| Formula | Symmetry | Method | avg. NN distance at the Pt site (4 neighbors) [Å] |
|---|---|---|---|
| PtS₂F₂ | C2/m | r2SCAN+rVV10 | 2.022 |